Simulation summary

[PBEsol ΔSCF on r²SCAN geometries] monoclinic hafnium oxide (P21/c, No. 14), Lu-Sn pair (Lu(Hf)–Sn(Hf)), charge -1, atom: Lu with 7 O at 2.15 to 2.35 Å, part of the defect (remark: such values missed their lab check, which had only other elements): core-level Lu 4d binding-energy shift (relative to Lu on Hf's site at charge -1) = 0.07 eV